Computed values

Crystal, Space group, Functional, Remark, Formation energy [eV/atom]
Sc6YGaO12, R-3, TPSS, doubtful: it includes the strain energy of another functional's geometry, -3.4